First-principles data

La-Y-Ti compound La2YTi [#47] by MS0 → formation energy 0.2 eV/atom
barium strontium lutetium oxide (BaSr2Lu4O9) [#146] by PBEsol → formation energy -3.3 eV/atom